Computed values

At the SevenNet-0 (machine-learned potential) level, Ba4BiSb (space group I4mm) shows an elastic constant C44 of 8.69 GPa.